crystal & space group & system & functional & workfunction [eV] \\
\hline
In2Te & - & (110) slab, ca. 12 Å thick & rMS-RPBEl & 4.03 \\
tetragonal TaNb2Mn3(110) & P4/mmm, #123 & 8.6 Å thin film & AM05 & 4.25 \\
orthorhombic HfRhSi(010) & Pnma, #62 & 7.8 Å thin film & MS0 & 4.39 \\
monoclinic Sr2Ir2Si(100) & C2/c, #15 & 9.6 Å thin film & LDA & 2.96 \\